Within DFT-r2SCAN, CaPb4Se5 [I4/m] is found to have a conduction-band effective mass of 0.24 m₀. Within mBJ, KTl2AlF6 [Fm-3m] is found to have a conduction-band effective mass of 0.63 m₀.